Calculations on the activated complex in the gas-phase protolytic reaction between InCl$_{3}$ and HBr that yields InBrCl$_{2}$ and HCl (on the singlet potential energy surface) with ωB97X-D3(BJ) yield a breaking In–Cl bond length of 2.46 Å, an In–Cl Mayer BO (bond being broken) of 0.64, a breaking H–Br bond length of 1.64 Å, a H–Br Mayer BO (bond being broken) of 0.55, a d(In–Br) of the forming bond of 2.64 Å and a Mayer bond order of the forming In-Br bond of 0.56.